{"compound": "PdFe6", "space_group": "C2/m", "method": "r²SCAN", "⟨dNN⟩ (Fe site, 12-fold coordination) [angstrom]": 2.632}
{"compound": "Co3FeNi4", "space_group": "Cm", "method": "GGA-PBEsol", "⟨dNN⟩ (Fe site, 12-fold coordination) [angstrom]": 2.460}
{"compound": "CrWFe10", "space_group": "Cm", "method": "GGA-PBEsol", "⟨dNN⟩ (Fe site, 12-fold coordination) [angstrom]": 2.451}